First-principles data

At the r2SCAN+rVV10 level, a surface Ru atom (bonded to H and 9 Ru; level with the adsorbate-free surface's top heavy atom) beside intact adsorbed AlEt3 on bare (0001)-oriented ruthenium surface (surface coverage 0.99 nm⁻²) (remark: partly dissociated, with a bond stretched by over 18%) shows a d_Ru-H of 2.04 angstrom, a lower end of the Ru–Ru bond-length range of 2.57 angstrom and a max. Ru-Ru bond distance of 2.73 angstrom. According to r2SCAN+rVV10, a surface Ru atom (bonded to H, 6 Al and 4 Ru; level with the adsorbate-free surface's top heavy atom; one of 2 alike) beside reacted HBr (split into Br (on Al and Ru) and H (on Ru)) on bare RuAl (110) substrate (surface coverage 1.00 nm⁻²) (remark: other products may be lower) has a d_Ru-H of 1.82 angstrom, a min. Ru-Al bond distance of 2.57 angstrom, a maximum bond distance r_max(Ru–Al) of 2.61 angstrom, a lower end of the Ru–Ru bond-length range of 2.94 angstrom and a max. Ru-Ru bond distance of 3.01 angstrom.